1. rhombohedral Sc$_4$CdCu$_2$Zn (space group No. 166), +1.5% (0001) biaxial strain: HSE N(E) within ~0.2 eV of E$_F$ 0.576 states/eV per atom, elastic strain energy 4.802 meV atom⁻¹, avg. in-plane stress (+ = tension) 2.587 GPa
2. cubic Nb$_2$MoRu (space group No. 225): HSE Poisson's ratio (Hill) 0.290, longitudinal sound speed in the polycrystalline material 6.484 km s⁻¹, speed of sound (shear waves, polycrystal) 3.526 km s⁻¹, θ$_D$ from elastic constants 465.2 K
3. In3BSb4 (space group P4/mmm): PET-MAD-S 1.6 (machine-learned potential) volume per atom 26.0 Å³/atom
4. orthorhombic MnPt (platinum manganese) (space group No. 38): r²SCAN (remark: not the ground state) crystallographic density D$_x$ 13.60 g/cm3, mean nearest-neighbour distance 2.664 angstrom, lattice constant a 4.535 angstrom, b 8.326 angstrom, c-axis lattice parameter 4.850 angstrom, Mn-site bond length averaged over the 12 nearest neighbours 2.792 angstrom
5. monoclinic Mn$_{13}$Co$_2$ (space group No. 12): GGA-PBEsol (remark: doubtful) shortest Co nearest-neighbour distance 2.419 angstrom, longest Co–X distance (X = first-shell neighbor) 2.457 angstrom
6. In7Sn2 (space group P-31m): r2SCAN-L (remark: doubtful: it includes the strain energy of another functional's geometry) heat of formation 0.06 eV/atom
7. orthorhombic perovskite strontium zirconium oxide (space group No. 62), biaxially strained by +3% in the (100) plane, cell otherwise fixed: HSE calculated smallest valence-to-conduction band gap at the same k-point 5.056 eV, elastic strain energy 27.50 meV atom⁻¹, avg. in-plane stress (+ = tension) 9.949 GPa
8. tetragonal NbMn$_2$Fe (space group No. 123): r²SCAN (remark: doubtful: it relaxed to a cell whose proportions differ from the given one's by over 8%) volume per atom 14.3 Å³/atom